DFT results

V2Pt3Zn (space group P4/mmm), (110) slab, film thickness 5.8 Å | PBEsol | E_vac − EF 4.91 eV
ordered PtSe1.6Te0.4 (space group P3m1), iodine incorporated on the selenium sublattice (I_Se) (site 2 of 8), site fraction 1/32 | HSE06+D3(BJ) | density of electronic states g(E) within roughly 0.4 eV on either side of the Fermi level 0.310 states/eV per atom
MgLa2YO (space group P4/mmm), sulfur incorporated on the oxygen sublattice (S_O), site fraction 1/6 | HSE06 | substitution energy 2.00 eV
ordered Ga0.5Al0.5Sb (space group Pmm2) | SCAN+rVV10 | calculated maximum bandgap in the neighbourhood of the Fermi energy 0.662 eV | calculated energy gap between occupied and unoccupied states 0.662 eV